| formula | space group | system | method | work function [eV] |
|---|---|---|---|---|
| cubic Ca2Rh | Fm-3m, no. 225 | (111) surface, film 11.8 angstroms in thickness | r2SCAN+D3(BJ)-ATM+SOC | 2.62 |
| rhombohedral NiTe | R3m, no. 160 | 2D form, 2-layer | r2SCAN+D3(BJ) | 4.72 |
| TiGe2 | - | slab model of the (0001) surface, ca. 11 Å thick, outermost titanium exchanged for hafnium | HSE12s | 3.74 |
| trigonal MgY2Rh3 | P-3m1, no. 164 | (10-10) surface, film 8.1 angstroms in thickness | rev-vdW-DF2 | 3.70 |
| orthorhombic Zr2CoSi | Pmc2_1, no. 26 | (010) surface, film 5.3 angstroms in thickness | PBEsol | 4.34 |
| monoclinic Sc3TeSe | P2_1/m, no. 11 | (010) surface, film 3.9 angstroms in thickness | HSE06 | 3.18 |
| MnNi3Ga | - | slab model of the (110) surface, film thickness ~8 Å, plane indexed on the ordered lattice, Au replacing the outermost Ni atoms | PBEsol | 4.71 |
| Ag8Zn2Ga | - | slab model of the (001) surface, slab thickness of about 12 Å, surface indexed in the ordered cell | HSE06 | 4.05 |
| Ag2Te3 | Immm | (010) surface, 8.7 Å film | r2SCAN | 3.90 |
| orthorhombic Sc2SbBi | Pbcm, no. 57 | (010) surface, film 7.2 angstroms in thickness | HSE06 | 4.60 |
| hexagonal TiZn3 | P6_3/mmc, no. 194 | (0001) surface, film 4.3 angstroms in thickness | r2SCAN | 4.48 |
| monoclinic Mg4CuGa | C2/c, no. 15 | (001) surface, film 7.2 angstroms in thickness | PBEsol | 3.70 |
| tetragonal Pt5Cu | P4/mmm, no. 123 | (110) surface, film 5.8 angstroms in thickness | vdW-DF3-opt2 | 5.82 |
| monoclinic Pt8PdAl2 | C2/m, no. 12 | (001) surface, film 11.9 angstroms in thickness | vdW-DF3-opt2 | 5.22 |
| orthorhombic CaNi2P4 | Fddd, no. 70 | (100) surface, film 6.4 angstroms in thickness | HISS | 4.47 |
| Pd7Cu5 | - | slab model of the (100) surface, ~7 Å thick ({10-10} of the parent hexagonal lattice), outermost Cu replaced by Zn | HSE06 | 4.86 |